HSE06 + spin-orbit coupling gives holes in Ca3BiAs [Pmmn] a thermoelectric power at 900 K and a carrier density of 1e+18 cm⁻³ of 304 μV K⁻¹, a thermoelectric power at 900 K and a carrier density of 1e+19 cm⁻³ of 430 μV K⁻¹, a thermoelectric power at 900 K and a carrier density of 1e+20 cm⁻³ of 244 μV K⁻¹ and a thermoelectric power at 900 K and a carrier density of 1e+21 cm⁻³ of 99 μV K⁻¹.

r2SCAN + spin-orbit coupling predicts that electrons in the conduction band of Ag9GaS6 [P1] (remark: The undoped crystal's own electrons and holes change the coefficient by 10 μV/K or more up to 10¹⁸ per cm³ at 600 K and up to 10¹⁹ at 900 K, and the second set's often at heavier doping and lower temperature too. Those values hang on the gap, and on giving electrons and holes the same relaxation time. r2SCAN usually makes a gap too narrow. HSE06 gives these bands a gap of 0.89 eV) has a thermoelectric power at 900 K and a carrier density of 1e+18 cm⁻³ of -190 μV K⁻¹, a thermoelectric power at 900 K and a carrier density of 1e+19 cm⁻³ of -177 μV K⁻¹ and a thermoelectric power at 900 K and a carrier density of 1e+20 cm⁻³ of -79 μV K⁻¹.

r2SCAN+U gives KCoPO4·H2O [Pc] a constant-volume specific heat (Cv, 298 K) of 0.745 J/(g K).

HSE06 + spin-orbit coupling gives holes in CoSb2-type RhP2 a thermoelectric power at 900 K and a carrier density of 1e+18 cm⁻³ of 430 μV K⁻¹, a thermoelectric power at 900 K and a carrier density of 1e+19 cm⁻³ of 466 μV K⁻¹, a thermoelectric power at 900 K and a carrier density of 1e+20 cm⁻³ of 286 μV K⁻¹ and a thermoelectric power at 900 K and a carrier density of 1e+21 cm⁻³ of 115 μV K⁻¹.